Q: What does r2SCAN give for an O atom (neighbours Ga at 2.00 Å (which has 6 O), Zn at 2.02 Å (4 O), In at 2.19 Å (6 O), In at 2.19 Å (5 O)) in amorphous In-Ga-Zn oxide (In:Ga:Zn = 1:2:1) (defect-free, quenched sample 8) (remark: not checked against measurements; a learned potential made the glass)?
A: The initial-state O 1s binding-energy shift (relative to its element's mean in the defect-free film) is -0.06 eV.

Q: What does r2SCAN give for an O atom (bonded to 3 In; 2.63 Å from the defect) at an O vacancy with one H 2.7 Å away (charge -1; as H on metal; the missing O was bonded to 2 In and 1 Zn; the metals nearest to the vacant site are Zn at 1.7 Å, In at 1.7 Å, In at 2.3 Å, Zn at 3.2 Å and In at 3.3 Å) in low-density a-InGaZnO$_4$ (ρ = 5.53 g/cm³) (remark: not checked against measurements; a learned potential made the glass; metals trap two of the electrons, and in HSE06 such forms are almost never as stable as charge +1; without the cell's charged background, about 0.2 eV higher per unit of positive charge; with the core hole its sign may differ)?
A: The initial-state O 1s binding-energy shift (relative to its element's mean in the defect-free film) is -0.23 eV and the initial-state O 1s binding-energy shift (relative to the same atom without the defect) is 0.07 eV.

Task: estimate the r2SCAN result for an O atom (bonded to 2 Ga and 1 Zn; 3.19 Å from the defect) at an O vacancy (charge +2; the missing O was bonded to 2 Ga and 1 Zn; nearest metals Ga at 1.9 Å, Ga at 2.0 Å, Zn at 2.0 Å, Zn at 3.2 Å and Ga at 3.3 Å) in amorphous gallium zinc oxide with an atomic Ga:Zn ratio of 2:1 (remark: not checked against measurements; a learned potential made the glass; includes a lasting rearrangement of the glass; without the cell's charged background, about 0.2 eV higher per unit of positive charge; with the core hole its sign may differ).
Answer: initial-state O 1s binding-energy shift (relative to its element's mean in the defect-free film) -0.11 eV and initial-state O 1s binding-energy shift (relative to the same atom without the defect) -0.05 eV

Q: What does r2SCAN give for an O atom (bonded to 3 In and 1 Zn; 3.28 Å from the defect) at an O vacancy (charge 0; the missing O was bonded to 3 Zn; nearest metals Zn at 1.5 Å, Zn at 1.7 Å, Zn at 1.7 Å, Zn at 2.9 Å and Zn at 3.2 Å) in amorphous indium zinc oxide with an atomic In:Zn ratio of 1:2 (remark: not checked against measurements; a learned potential made the glass; with the core hole its sign may differ)?
A: The initial-state O 1s binding-energy shift (relative to its element's mean in the defect-free film) is -0.41 eV and the initial-state O 1s binding-energy shift (relative to the same atom without the defect) is 0.01 eV.

Task: estimate the r2SCAN result for an O atom (bonded to 1 In and 2 Ga; 2.80 Å from the defect) at interstitial H (charge -1; as H on metal; nearest metals Ga at 1.6 Å, Ga at 2.9 Å, In at 3.4 Å, In at 3.4 Å and Ga at 3.5 Å) in amorphous In-Ga oxide (In:Ga = 1:5) (remark: not checked against measurements; a learned potential made the glass; usually not the lowest form at this charge; without the cell's charged background, about 0.2 eV higher per unit of positive charge; with the core hole its sign may differ).
Answer: initial-state O 1s binding-energy shift (relative to its element's mean in the defect-free film) -0.03 eV and initial-state O 1s binding-energy shift (relative to the same atom without the defect) 0.01 eV

Task: estimate the r2SCAN result for an O atom (bonded to 1 In and 3 Zn; 3.14 Å from the defect) at an O vacancy holding two H (charge +2; as one H on metal and a hydroxyl; the missing O was bonded to 4 Zn; nearest metals Zn at 1.9 Å, Zn at 1.9 Å, Zn at 2.1 Å, Zn at 3.2 Å and Zn at 3.4 Å) in amorphous In-Zn oxide (In:Zn = 1:3) (remark: not checked against measurements; a learned potential made the glass; without the cell's charged background, about 0.2 eV higher per unit of positive charge; with the core hole its sign may differ).
Answer: initial-state O 1s binding-energy shift (relative to its element's mean in the defect-free film) 0.41 eV and initial-state O 1s binding-energy shift (relative to the same atom without the defect) 0.14 eV

Task: estimate the r2SCAN result for an O atom (bonded to 4 In; 3.20 Å from the defect) at an O vacancy with one H 2.8 Å away (charge -1; as H on metal; the missing O was bonded to 4 In; the metals nearest to the vacant site are In at 1.8 Å, In at 2.1 Å, In at 2.1 Å, In at 2.6 Å and In at 3.7 Å) in amorphous In$_2$O$_3$ (remark: not checked against measurements; a learned potential made the glass; it may ionize in a larger cell; metals trap two of the electrons, and in HSE06 such forms are almost never as stable as charge +1; without the cell's charged background, about 0.2 eV higher per unit of positive charge; with the core hole its sign may differ).
Answer: initial-state O 1s binding-energy shift (relative to its element's mean in the defect-free film) -0.15 eV and initial-state O 1s binding-energy shift (relative to the same atom without the defect) 0.09 eV

Task: estimate the r2SCAN result for an O atom (bonded to 1 In and 3 Zn; 2.79 Å from the defect) at an O vacancy with one H 2.2 Å away (charge -1; as H on metal; the missing O was bonded to 1 In and 3 Zn; the metals nearest to the vacant site are Zn at 1.5 Å, In at 1.9 Å, Zn at 2.4 Å, Zn at 2.5 Å and Zn at 3.7 Å) in amorphous In-Ga-Zn oxide (In:Ga:Zn = 2:1:2) (remark: not checked against measurements; a learned potential made the glass; metals trap two of the electrons, and in HSE06 such forms are almost never as stable as charge +1; without the cell's charged background, about 0.2 eV higher per unit of positive charge; with the core hole its sign may differ).
Answer: initial-state O 1s binding-energy shift (relative to its element's mean in the defect-free film) 0.01 eV and initial-state O 1s binding-energy shift (relative to the same atom without the defect) 0.16 eV

Task: estimate the r2SCAN result for an O atom (bonded to 4 In; 3.48 Å from the defect) at an O vacancy (charge 0; the missing O was bonded to 4 In; nearest metals In at 1.9 Å, In at 2.2 Å, In at 2.3 Å, In at 2.7 Å and In at 3.9 Å) in a-In–Ga–Zn–O with cation ratio In:Ga:Zn = 4:1:1 (remark: not checked against measurements; a learned potential made the glass; with the core hole its sign may differ).
Answer: initial-state O 1s binding-energy shift (relative to its element's mean in the defect-free film) 0.13 eV and initial-state O 1s binding-energy shift (relative to the same atom without the defect) 0.07 eV

Q: What does r2SCAN give for an O atom (bonded to 1 In, 1 Ga and 1 Zn; 3.75 Å from the defect) at an O vacancy (charge +2; the missing O was bonded to 2 Ga and 1 Zn; nearest metals Ga at 1.9 Å, Zn at 2.1 Å, Ga at 2.6 Å, Ga at 3.2 Å and Zn at 3.3 Å) in amorphous In-Ga-Zn oxide (In:Ga:Zn = 1:3:2) (remark: not checked against measurements; a learned potential made the glass; without the cell's charged background, about 0.2 eV higher per unit of positive charge; with the core hole its sign may differ)?
A: The initial-state O 1s binding-energy shift (relative to its element's mean in the defect-free film) is -0.20 eV and the initial-state O 1s binding-energy shift (relative to the same atom without the defect) is 0.26 eV.

Q: What does r2SCAN give for an O atom (bonded to 1 In and 2 Ga; 2.97 Å from the defect) at interstitial H (charge -1; as H on metal; nearest metals In at 1.9 Å, In at 1.9 Å, Ga at 3.2 Å, Ga at 3.3 Å and Ga at 3.3 Å) in amorphous In-Ga-Zn oxide (In:Ga:Zn = 3:1:1) (remark: not checked against measurements; a learned potential made the glass; usually not the lowest form at this charge; without the cell's charged background, about 0.2 eV higher per unit of positive charge; with the core hole its sign may differ)?
A: The initial-state O 1s binding-energy shift (relative to its element's mean in the defect-free film) is -0.23 eV and the initial-state O 1s binding-energy shift (relative to the same atom without the defect) is 0.11 eV.

Q: What does r2SCAN give for an O atom (bonded to 2 Ga and 1 Zn; 3.29 Å from the defect) at an O vacancy with one H 2.8 Å away (charge -1; as H on metal; the missing O was bonded to 1 In, 1 Ga and 2 Zn; the metals nearest to the vacant site are Ga at 1.5 Å, In at 1.8 Å, Zn at 2.7 Å, Zn at 2.9 Å and Zn at 3.0 Å) in a-In–Ga–Zn–O with cation ratio In:Ga:Zn = 3:1:2 (remark: not checked against measurements; a learned potential made the glass; it may ionize in a larger cell; metals trap two of the electrons, and in HSE06 such forms are almost never as stable as charge +1; without the cell's charged background, about 0.2 eV higher per unit of positive charge; with the core hole its sign may differ)?
A: The initial-state O 1s binding-energy shift (relative to its element's mean in the defect-free film) is -0.32 eV and the initial-state O 1s binding-energy shift (relative to the same atom without the defect) is -0.24 eV.

Task: estimate the r2SCAN result for an O atom (bonded to 2 In and 1 Ga; 3.21 Å from the defect) at interstitial H (charge -1; as a hydroxyl; nearest metals In at 2.6 Å, Ga at 2.7 Å, In at 2.8 Å, Ga at 2.8 Å and In at 2.8 Å) in amorphous In-Ga-Zn oxide (In:Ga:Zn = 2:2:1) (remark: not checked against measurements; a learned potential made the glass; metals trap two of the electrons, and in HSE06 such forms are almost never as stable as charge +1; includes a lasting rearrangement of the glass; without the cell's charged background, about 0.2 eV higher per unit of positive charge; with the core hole its sign may differ).
Answer: initial-state O 1s binding-energy shift (relative to its element's mean in the defect-free film) 0.05 eV and initial-state O 1s binding-energy shift (relative to the same atom without the defect) 0.21 eV

Task: estimate the r2SCAN result for an O atom (bonded to 2 In and 1 Ga; to 3 In and 1 Ga without the defect; 3.72 Å from the defect) at an O vacancy (charge +2; the missing O was bonded to 3 In and 1 Ga; nearest metals In at 2.0 Å, In at 2.1 Å, Ga at 2.3 Å, In at 2.5 Å and Ga at 3.3 Å) in amorphous In-Ga oxide (In:Ga = 1:1) (remark: not checked against measurements; a learned potential made the glass; without the cell's charged background, about 0.2 eV higher per unit of positive charge; with the core hole its sign may differ).
Answer: initial-state O 1s binding-energy shift (relative to its element's mean in the defect-free film) 0.07 eV and initial-state O 1s binding-energy shift (relative to the same atom without the defect) 0.33 eV

Task: estimate the r2SCAN result for an O atom (bonded to 3 In and 1 Zn; 3.39 Å from the defect) at interstitial H (charge -1; as H on metal; nearest metals Zn at 1.7 Å, In at 1.9 Å, In at 2.7 Å, In at 3.1 Å and In at 3.2 Å) in amorphous In-Zn oxide (In:Zn = 2:1) (remark: not checked against measurements; a learned potential made the glass; usually not the lowest form at this charge; without the cell's charged background, about 0.2 eV higher per unit of positive charge; with the core hole its sign may differ).
Answer: initial-state O 1s binding-energy shift (relative to its element's mean in the defect-free film) -0.53 eV and initial-state O 1s binding-energy shift (relative to the same atom without the defect) -0.26 eV

Q: What does r2SCAN give for an O atom (bonded to 1 Ga and 2 Zn; 1.79 Å from the defect) at interstitial H (charge -1; as a hydroxyl; nearest metals Zn at 2.4 Å, Ga at 2.4 Å, Zn at 2.4 Å, Zn at 2.7 Å and Ga at 3.1 Å) in amorphous In-Ga-Zn oxide (In:Ga:Zn = 2:1:3) (remark: not checked against measurements; a learned potential made the glass; it may ionize in a larger cell; metals trap two of the electrons, and in HSE06 such forms are almost never as stable as charge +1; without the cell's charged background, about 0.2 eV higher per unit of positive charge; with the core hole its sign may differ)?
A: The initial-state O 1s binding-energy shift (relative to its element's mean in the defect-free film) is 0.45 eV and the initial-state O 1s binding-energy shift (relative to the same atom without the defect) is 0.61 eV.

Q: What does r2SCAN give for an O atom (bonded to 2 In and 2 Zn; 3.33 Å from the defect) (the lower in shift of 2 such) at an O vacancy (charge +2; the missing O was bonded to 2 In and 2 Zn; nearest metals In at 2.2 Å, Zn at 2.5 Å, Zn at 2.5 Å, Zn at 2.9 Å and Zn at 3.2 Å) in a-In–Ga–Zn–O with cation ratio In:Ga:Zn = 5:1:6 (remark: not checked against measurements; a learned potential made the glass; includes a lasting rearrangement of the glass; without the cell's charged background, about 0.2 eV higher per unit of positive charge; with the core hole its sign may differ)?
A: The initial-state O 1s binding-energy shift (relative to its element's mean in the defect-free film) is 0.01 eV and the initial-state O 1s binding-energy shift (relative to the same atom without the defect) is -0.16 eV.

Q: What does r2SCAN give for an O atom (bonded to 1 In and 3 Zn; 3.92 Å from the defect) at interstitial H (charge -1; as a hydroxyl; nearest metals Zn at 2.5 Å, Zn at 2.7 Å, In at 2.8 Å, In at 2.8 Å and In at 2.9 Å) in amorphous In-Zn oxide (In:Zn = 5:1) (remark: not checked against measurements; a learned potential made the glass; it may ionize in a larger cell; metals trap two of the electrons, and in HSE06 such forms are almost never as stable as charge +1; without the cell's charged background, about 0.2 eV higher per unit of positive charge; with the core hole its sign may differ)?
A: The initial-state O 1s binding-energy shift (relative to its element's mean in the defect-free film) is 0.29 eV and the initial-state O 1s binding-energy shift (relative to the same atom without the defect) is 0.01 eV.

Task: estimate the r2SCAN result for an O atom (bonded to 3 Ga; 3.85 Å from the defect) at an O vacancy with one H 3.9 Å away (charge +1; as H on metal; the missing O was bonded to 3 Ga; the metals nearest to the vacant site are Ga at 1.8 Å, Ga at 2.1 Å, Ga at 2.4 Å, Ga at 2.9 Å and Ga at 3.2 Å) in amorphous gallium zinc oxide with an atomic Ga:Zn ratio of 5:1 (remark: not checked against measurements; a learned potential made the glass; without the cell's charged background, about 0.2 eV higher per unit of positive charge; with the core hole its sign may differ).
Answer: initial-state O 1s binding-energy shift (relative to its element's mean in the defect-free film) -0.15 eV and initial-state O 1s binding-energy shift (relative to the same atom without the defect) 0.20 eV

Task: estimate the r2SCAN result for an O atom (neighbours Ga at 1.85 Å (which has 4 O), Zn at 2.11 Å (5 O), In at 2.13 Å (6 O), In at 2.24 Å (6 O)) in a-In–Ga–Zn–O with cation ratio In:Ga:Zn = 2:3:1 (undefected host, quenched structure no. 3) (remark: not checked against measurements; a learned potential made the glass).
Answer: initial-state O 1s binding-energy shift (relative to its element's mean in the defect-free film) -0.15 eV

Task: estimate the r2SCAN result for an O atom (bonded to 1 Ga and 3 Zn; 3.82 Å from the defect) at interstitial H (charge -1; as a hydroxyl; nearest metals Zn at 2.2 Å, Zn at 2.4 Å, Zn at 2.5 Å, Zn at 2.6 Å and Zn at 2.7 Å) in amorphous gallium zinc oxide with an atomic Ga:Zn ratio of 1:2 (remark: not checked against measurements; a learned potential made the glass; metals trap two of the electrons, and in HSE06 such forms are almost never as stable as charge +1; includes a lasting rearrangement of the glass; without the cell's charged background, about 0.2 eV higher per unit of positive charge; with the core hole its sign may differ).
Answer: initial-state O 1s binding-energy shift (relative to its element's mean in the defect-free film) -0.23 eV and initial-state O 1s binding-energy shift (relative to the same atom without the defect) -0.23 eV

Task: estimate the r2SCAN result for an O atom (of a hydroxyl; neighbours Zn at 2.05 Å (which has 4 O), Zn at 2.13 Å (4 O), Zn at 2.47 Å (5 O); H at 0.965 Å; 0.97 Å from the defect) at interstitial H (charge -1; as a hydroxyl; nearest metals Zn at 2.4 Å, Zn at 2.6 Å, Zn at 2.7 Å, Zn at 2.7 Å and Zn at 2.7 Å) in amorphous gallium zinc oxide with an atomic Ga:Zn ratio of 1:5 (remark: not checked against measurements; a learned potential made the glass; metals trap two of the electrons, and in HSE06 such forms are almost never as stable as charge +1; includes a lasting rearrangement of the glass; without the cell's charged background, about 0.2 eV higher per unit of positive charge; with the core hole its sign may differ).
Answer: initial-state O 1s binding-energy shift (relative to its element's mean in the defect-free film) 0.14 eV and initial-state O 1s binding-energy shift (relative to the same atom without the defect) 0.41 eV

Task: estimate the r2SCAN result for an O atom (bonded to 3 Ga; 2.53 Å from the defect) at an O vacancy holding two H (charge +2; as one H on metal and a hydroxyl; the missing O was bonded to 3 Ga; nearest metals Ga at 1.8 Å, Ga at 1.8 Å, Ga at 2.3 Å, Ga at 2.9 Å and Ga at 3.3 Å) in amorphous Ga2O3 (remark: not checked against measurements; a learned potential made the glass; without the cell's charged background, about 0.2 eV higher per unit of positive charge; with the core hole its sign may differ).
Answer: initial-state O 1s binding-energy shift (relative to its element's mean in the defect-free film) 0.58 eV and initial-state O 1s binding-energy shift (relative to the same atom without the defect) 0.09 eV

Task: estimate the r2SCAN result for an O atom (bonded to 3 Ga; 4.00 Å from the defect) at interstitial H (charge +1; as a hydroxyl; nearest metals Zn at 2.3 Å, Zn at 2.4 Å, Zn at 2.4 Å, Zn at 2.6 Å and Ga at 3.6 Å) in amorphous gallium zinc oxide with an atomic Ga:Zn ratio of 1:1 (remark: not checked against measurements; a learned potential made the glass; without the cell's charged background, about 0.2 eV higher per unit of positive charge; with the core hole its sign may differ).
Answer: initial-state O 1s binding-energy shift (relative to its element's mean in the defect-free film) 0.07 eV and initial-state O 1s binding-energy shift (relative to the same atom without the defect) -0.03 eV

Task: estimate the r2SCAN result for an O atom (bonded to 1 Ga and 2 Zn; 1.94 Å from the defect) at interstitial H (charge -1; as a hydroxyl; nearest metals Zn at 2.5 Å, Zn at 2.5 Å, Zn at 2.5 Å, Zn at 2.8 Å and Ga at 3.2 Å) in a-In–Ga–Zn–O with cation ratio In:Ga:Zn = 1:1:4 (remark: not checked against measurements; a learned potential made the glass; it may ionize in a larger cell; metals trap two of the electrons, and in HSE06 such forms are almost never as stable as charge +1; without the cell's charged background, about 0.2 eV higher per unit of positive charge; with the core hole its sign may differ).
Answer: initial-state O 1s binding-energy shift (relative to its element's mean in the defect-free film) 0.22 eV and initial-state O 1s binding-energy shift (relative to the same atom without the defect) 0.19 eV

Task: estimate the r2SCAN result for an O atom (bonded to 3 In; 2.57 Å from the defect) at interstitial H (charge -1; as a hydroxyl; nearest metals In at 2.6 Å, In at 2.7 Å, In at 3.2 Å, In at 3.2 Å and In at 3.4 Å) in amorphous indium zinc oxide with an atomic In:Zn ratio of 1:1 (remark: not checked against measurements; a learned potential made the glass; it may ionize in a larger cell; metals trap two of the electrons, and in HSE06 such forms are almost never as stable as charge +1; without the cell's charged background, about 0.2 eV higher per unit of positive charge; with the core hole its sign may differ).
Answer: initial-state O 1s binding-energy shift (relative to its element's mean in the defect-free film) -0.21 eV and initial-state O 1s binding-energy shift (relative to the same atom without the defect) 0.02 eV

Task: estimate the r2SCAN result for an O atom (bonded to 4 In; 3.27 Å from the defect) at an O vacancy holding one H (charge -1; as H on metal; the missing O was bonded to 4 In; nearest metals In at 1.7 Å, In at 2.3 Å, In at 2.4 Å, In at 2.7 Å and In at 3.2 Å) in amorphous In-Ga oxide (In:Ga = 3:1) (remark: not checked against measurements; a learned potential made the glass; it may ionize in a larger cell; metals trap two of the electrons, and in HSE06 such forms are almost never as stable as charge +1; without the cell's charged background, about 0.2 eV higher per unit of positive charge; with the core hole its sign may differ).
Answer: initial-state O 1s binding-energy shift (relative to its element's mean in the defect-free film) -0.20 eV and initial-state O 1s binding-energy shift (relative to the same atom without the defect) -0.01 eV

Q: What does r2SCAN give for an O atom (bonded to 1 In and 2 Ga; 3.09 Å from the defect) at interstitial H (charge -1; as H on metal; nearest metals Ga at 1.5 Å, Ga at 2.8 Å, Ga at 3.0 Å, Ga at 3.3 Å and In at 3.4 Å) in amorphous indium gallium oxide with an atomic In:Ga ratio of 1:2 (remark: not checked against measurements; a learned potential made the glass; usually not the lowest form at this charge; without the cell's charged background, about 0.2 eV higher per unit of positive charge; with the core hole its sign may differ)?
A: The initial-state O 1s binding-energy shift (relative to its element's mean in the defect-free film) is 0.12 eV and the initial-state O 1s binding-energy shift (relative to the same atom without the defect) is 0.24 eV.

Q: What does r2SCAN give for an O atom (bonded to 4 Zn; 3.53 Å from the defect) at interstitial H (charge -1; as a hydroxyl; nearest metals Zn at 2.5 Å, Zn at 2.6 Å, In at 2.7 Å, In at 2.8 Å and In at 3.1 Å) in a-In–Ga–Zn–O with cation ratio In:Ga:Zn = 1:3:6 (remark: not checked against measurements; a learned potential made the glass; metals trap two of the electrons, and in HSE06 such forms are almost never as stable as charge +1; without the cell's charged background, about 0.2 eV higher per unit of positive charge; with the core hole its sign may differ)?
A: The initial-state O 1s binding-energy shift (relative to its element's mean in the defect-free film) is 0.09 eV and the initial-state O 1s binding-energy shift (relative to the same atom without the defect) is 0.09 eV.

Task: estimate the r2SCAN result for an O atom (bonded to 3 In and 1 Zn; 2.66 Å from the defect) at an O vacancy with one H 2.3 Å away (charge -1; as H on metal; the missing O was bonded to 2 In and 2 Ga; the metals nearest to the vacant site are In at 1.8 Å, Ga at 2.2 Å, In at 2.4 Å, Ga at 2.4 Å and In at 2.8 Å) in a-In–Ga–Zn–O with cation ratio In:Ga:Zn = 3:2:1 (remark: not checked against measurements; a learned potential made the glass; metals trap two of the electrons, and in HSE06 such forms are almost never as stable as charge +1; without the cell's charged background, about 0.2 eV higher per unit of positive charge; with the core hole its sign may differ).
Answer: initial-state O 1s binding-energy shift (relative to its element's mean in the defect-free film) 0.44 eV and initial-state O 1s binding-energy shift (relative to the same atom without the defect) 0.29 eV

Q: What does r2SCAN give for an O atom (bonded to 1 In, 1 Ga and 1 Zn; to 2 In, 1 Ga and 1 Zn without the defect; 3.42 Å from the defect) at an O vacancy with one H 3.7 Å away (charge -1; as H on metal; the missing O was bonded to 1 In, 1 Ga and 1 Zn; the metals nearest to the vacant site are In at 2.2 Å, In at 2.6 Å, Ga at 3.3 Å, Zn at 3.6 Å and Ga at 3.8 Å) in a-In–Ga–Zn–O with cation ratio In:Ga:Zn = 2:1:1 (remark: not checked against measurements; a learned potential made the glass; it may ionize in a larger cell; metals trap two of the electrons, and in HSE06 such forms are almost never as stable as charge +1; includes a lasting rearrangement of the glass; without the cell's charged background, about 0.2 eV higher per unit of positive charge; with the core hole its sign may differ)?
A: The initial-state O 1s binding-energy shift (relative to its element's mean in the defect-free film) is -0.77 eV and the initial-state O 1s binding-energy shift (relative to the same atom without the defect) is -0.54 eV.

Task: estimate the r2SCAN result for an O atom (bonded to 2 In and 2 Zn; 2.65 Å from the defect) at an O vacancy holding two H (charge 0; as two H on metals; the missing O was bonded to 2 In, 1 Ga and 1 Zn; nearest metals Zn at 2.1 Å, Ga at 2.1 Å, In at 2.2 Å, In at 2.3 Å and In at 3.4 Å) in amorphous In-Ga-Zn oxide (In:Ga:Zn = 5:1:3) (remark: not checked against measurements; a learned potential made the glass; with the core hole its sign may differ).
Answer: initial-state O 1s binding-energy shift (relative to its element's mean in the defect-free film) -0.08 eV and initial-state O 1s binding-energy shift (relative to the same atom without the defect) -0.05 eV